Simulation summary

| crystal | system | theory | remark | activation energy (E_a) relative to the adsorbed reactant state [eV] | transition-state level on the energy profile, with the gas-phase reactant as zero [eV] |
|---|---|---|---|---|---|
| reaction Mo(PhEt)2* → Mo(PhEt)* + PhEt* on Mo(321) | PhEt: ethylbenzene | r2SCAN+rVV10//rev-vdW-DF2 | the same calculation in rev-vdW-DF2 missed its lab check; the barrier may be too low, as DFT didn't follow the whole path | 0.38 | -6.00 |
| reaction PhEt* → cyclo[C(CHCH3)CHCHCHCHCH]* + H* on Ru(0001) | PhEt: ethylbenzene | RPBE//rev-vdW-DF2 | - | 0.40 | -0.12 |